With r2SCAN, we obtain for polar o-Hf0.5Zr0.5O2 with 6.25% of the cations replaced by Sc and 1.56% of the O sites left vacant as compensation ((001) film, εxx = εyy = -3%, single SQS cell (Hf15Zr15Sc2O63)) (remark: not checked against measurements) a mean static permittivity (at fixed strain) of 21.4, a static permittivity normal to the film (at fixed strain) of 24.2, a mean optical permittivity of 4.85, a static permittivity along the long axis a (at fixed strain) of 18.4, a static permittivity along b (at fixed strain) of 21.5 and a static permittivity along the polar axis c (at fixed strain) of 24.2.

With HSE06, we obtain for a single N-for-O substitution in amorphous-phase InGaZnO4 (O site originally coordinated by Ga (1.89 Å), Zn (1.95 Å) and In (2.12 Å)) (remark: a learned potential made the glass; not checked against measurements, and a related check on crystals missed; the RPA puts such levels lower in energy; one site in one model; includes a lasting rearrangement of the glass) a transition level below conduction band (+1/-1) of 0.92 eV.